Hf1 P6 Sr3 Th2 [C2/m, no. 12] | r2SCAN+rVV10 | E(VB) − E(VB−1) 0.00 eV
Ta1 Ti2 Zn2 [I4/mmm, no. 139] | DFT (r2SCAN) | largest sphere-integrated spin magnetisation 0.55 μ_B
Ca1 Sr1 Zn1 [P4/mmm, no. 123] | DFT (r2SCAN) | interband part of Im ε(ω) at a photon energy of 0.5 eV 55 | interband part of Im ε(ω) at a photon energy of 0.75 eV 31 | interband part of Im ε(ω) at a photon energy of 1 eV 18 | interband part of Im ε(ω) at a photon energy of 1.25 eV 14 | interband part of Im ε(ω) at a photon energy of 1.5 eV 16 | interband part of Im ε(ω) at a photon energy of 2 eV 6.8
ZnAu2F8 [P21/c] | DFT (r2SCAN) | E(VB) − E(VB−1) 0.00 eV
C11H14O3S2 [P21] | r2SCAN+rVV10 shifted to the HSE06 gap | direct optical absorption onset E_onset at 1 μm⁻¹ 4.32 eV | computed absorption threshold measured from the band-gap energy 0.08 eV | direct optical absorption onset E_onset at 10 μm⁻¹ 4.43 eV | direct absorption coefficient at 589 nm 0.00 per μm | ideal solar cell efficiency η (thickness L = 0.5 μm, direct absorption) 0.0 %
Y2AsP [P4/mmm] | DFT (r2SCAN) | mean interband ε″ (800–2500 nm) 5.9
cubic double perovskite NaBa₂OsO₆ | DFT (r2SCAN) | logarithmic derivative of the magnetic moment with respect to volume 0.07 | inverse volume compressibility 94.0 GPa
Ag5 B2 F12 [P1̄, no. 2] | DFT (r2SCAN) | modulus of elasticity in shear 10.8 GPa | modulus of elasticity 29.9 GPa | Poisson's ratio σ 0.38 | crystal density 5.26 g/cm³ | inverse volume compressibility 40.2 GPa | Ranganathan–Ostoja-Starzewski anisotropy index 0.77
Sr3Mn2NbO9 [P-3m1] | hybrid DFT (HSE06) | computed smallest direct gap 1.67 eV
Cu2 La1 Mg4 [Cmmm, no. 65] | DFT (r2SCAN) | interband part of Im ε(ω) at a photon energy of 3 eV 11 | interband part of Im ε(ω) at a photon energy of 5 eV 2.9
Au3 C3 Hf2 Ti4 [C2/c, no. 15] | DFT (r2SCAN) | mean Bader atomic volume of hafnium 13.4 Å3 | mean Bader atomic volume of titanium 9.2 Å3 | mean Bader atomic volume of gold 23.7 Å3 | mean Bader atomic volume of carbon 13.4 Å3
Al2 Fe1 Mn1 [I4/mmm, no. 139] | DFT (r2SCAN) | ε_1 at 633 nm 2.5 | imaginary part of the dielectric constant at a wavelength of 633 nm 22